First-principles data

- Sn2GeSi [P-4m2], at 4.5 GPa: HSE06 theoretical lowest direct bandgap 0.950 eV
- Al3NAs2 [I-4m2]: PBE+D3(BJ) (remark: without LO-TO splitting) top zone-centre optical mode 489 cm⁻¹
- ZrTi2NbSi8 [Pmm2]: PBEsol density of states within about 0.4 eV of the Fermi energy 0.354 states/eV per atom
- GaAl2As3 [P3m1]: PBE0@PBE theoretical band gap 2.33 eV
- ScAlP2 [P3m1], at 4 GPa: AM05 volume per atom 21.9 Å^3/atom
- Fe3Co3Si2 [R3m], -0.5% biaxial strain in the (0001) plane: MACE-MPA-0 (machine-learned potential) strain energy 0.833 meV atom⁻¹, average in-plane stress (tensile positive) -2.433 GPa
- Hg3As2 [Pn-3m]: PBEsol density of states within about 0.2 eV of the Fermi energy 0.423 states/eV per atom
- Nb3Co2NiSi3 [P3m1]: PBE theoretical band gap 0.00 eV
- MgPb2Se2Te [Imm2], +1.5% biaxial strain in the (010) plane: PW91 strain energy 5.354 meV atom⁻¹, average in-plane stress (tensile positive) 1.805 GPa
- RhCoNi2 [C2/m]: SevenNet-l3i5 (machine-learned potential) bulk elastic modulus 253 GPa
- inverse perovskite Ca3SnO: revPBE+D3(BJ) min. optical phonon freq. at Γ (imag. as negative) 124.3 cm⁻¹
- KScSTe [R3m]: PBE volume per atom 27.8 Å^3/atom
- HfSnO4 [Cmmm]: PBE (remark: doubtful; without LO-TO splitting) top zone-centre optical mode 741 cm⁻¹
- VS2, sheet, +3% uniaxial strain in its plane, at right angles to a shortest lattice vector: PBEsol (remark: without LO-TO splitting) top zone-centre optical mode 442 cm⁻¹
- VPtSi [F-43m], at 16 GPa: r2SCAN magnetic moment per atom 0.33 Bohr magnetons per atom
- MoSeTe [R3m]: PBE+D3(BJ) second-order elastic constant C13 21.12 GPa, second-order elastic constant C33 61.43 GPa, second-order elastic constant C44 23.90 GPa, Poisson's ratio from the Hill-averaged bulk and shear moduli 0.217
- Pb2CGe [R3m]: PET-OMat-S (machine-learned potential) ΔHf 0.98 eV per atom
- InNbS3, two-dimensional crystal, -0.75% biaxial strain in its plane: LDA theoretical band gap 0.00 eV
- YSc2AlN4 [P4mm]: PBE (remark: without LO-TO splitting) top zone-centre optical mode 656 cm⁻¹
- AlB2P3 [P3m1]: PBE+D3(BJ) mass density 2.573 g/cm^3, average nearest-neighbor distance ⟨dNN⟩ 2.014 Å, unit cell dimension a 3.200 Å, lattice parameter c 20.59 Å, average nearest-neighbor distance at the 3-coordinate P site 2.028 Å
- ZrMoSe2Te2 [Cm], +2% uniaxial strain along [001]: PBE+D3(BJ) longest center-to-vertex distance in the Se coordination polyhedron 2.643 Å, ⟨ε⊥⟩ -0.548 %
- Mn2STe [Pm], +1.5% uniaxial strain along [100]: PBE (remark: doubtful: the gap is so narrow that the bands may be inverted) electron effective mass 3.62 m0
- SrGaSO2 [P4/mmm]: LDA volume per atom 14.6 Å^3/atom
- zinc-blende MnSe [F-43m]: PBEsol (remark: not the ground state) unit cell dimension a 5.816 Å, mass density 4.520 g/cm^3, average nearest-neighbor distance ⟨dNN⟩ 2.519 Å [lab value: a = 5.88 Å (β, zinc blende); MnSe (Fm-3m): density = 5.45 g/cm³]